Calculated properties

ordered Cd$_{0.75}$Zn$_{0.25}$Se (P2$_{1}$), uniaxial strain ε = +1.5% along [001] by r²SCAN+D4 => computed bandgap 1.2 eV
ordered Ba$_{0.5}$Sr$_{0.5}$ZrO$_{3}$ (Amm2), -1.5% (010) biaxial strain by PBE => atomic volume 15 Å^3/atom
CdMnSSe (R3m), -2% biaxial strain in the (0001) plane by PBEsol => perpendicular strain ε$_{⊥}$ along the (0001) normal 1.994 %
tetragonal Mo$_{2}$N by PBEsol => average DOS within approximately ±0.2 eV of the Fermi level 0.676 states/eV per atom
Ca3 S2 Se1 (P$\bar{6}$m2) by PBEsol => m$_{e}$* 0.57 m_0
rutile-type ZrO$_{2}$ by PBEsol => E$_{f}$ -3.5 eV/atom; vs observed: ZrO2 (α, monoclinic, P21/c): formation enthalpy -263.04 kcal/mol (single crystal, 298.15 K)
Br4 Ti1 (C2/c), +1.2% (001) biaxial strain by r²SCAN+D3(BJ) => ΔE vs. the undeformed cell 0.316 meV/atom, average in-plane stress (tensile positive) 0.266 GPa
Ga1 N4 Y3 (P3m1) by HSE06 => computed bandgap 1.7 eV